[PBEsol] Ag3Pd13 (#38): density of states within about 0.4 eV of the Fermi level = 1.397 states/eV per atom
[HSE06] FeMn3Si4 (#146), neutral vacant silicon site (Va(Si)) (next to 1 Fe, 6 Mn and 6 Si), 32-atom host supercell: density of states within about 0.4 eV of the Fermi level = 0.286 states/eV per atom, spin polarisation near the Fermi level = -19.58 %, net spin moment of the cell = 37.92 μB, largest spin moment on one atom = 3.162 μB
[HSE06] InNbMg2 (#123), neutral vacant indium site (Va(In)), 32-atom host supercell: density of states within about 0.4 eV of the Fermi level = 0.360 states/eV per atom
[PBEsol] SnInNi2 (#25), cobalt atom occupying a nickel lattice site (Co(Ni)) (site 1 of 4), 1 in every 12 substituted: density of states within about 0.4 eV of the Fermi level = 0.525 states/eV per atom
[HSE06] AlZr2Mg (#123), neutral argon interstitial (Ar(i)), 36-atom host supercell: density of states within about 0.4 eV of the Fermi level = 0.592 states/eV per atom
[r2SCAN] Ti3NbO8 (#71), neutral vacant titanium site (Va(Ti)) (site 2 of 2), 36-atom host supercell: density of states within about 0.4 eV of the Fermi level = 0.263 states/eV per atom
[vdW-DF3-opt1] Ni3Zr5 (#115): density of states within about 0.4 eV of the Fermi level = 1.023 states/eV per atom
[r2SCAN] AlFe2B2 (#127), cadmium atom occupying an aluminum lattice site (Cd(Al)), 1 in every 6 substituted: density of states within about 0.4 eV of the Fermi level = 0.240 states/eV per atom, spin polarisation near the Fermi level = 6.21 %, net spin moment of the cell = 16.97 μB, largest spin moment on one atom = 1.541 μB
[HSE06] ordered Sr0.125Ca0.875 (#225): density of states within about 0.4 eV of the Fermi level = 0.925 states/eV per atom
[PBEsol] AlMo2Ti2C3 (#156): density of states within about 0.4 eV of the Fermi level = 0.400 states/eV per atom
[HISS] Pd2ZrSb (#194): density of states within about 0.4 eV of the Fermi level = 0.409 states/eV per atom
[r2SCAN] InPd12Y3 (#123), scandium atom occupying an yttrium lattice site (Sc(Y)) (site 2 of 2), 1 in every 6 substituted: density of states within about 0.4 eV of the Fermi level = 0.569 states/eV per atom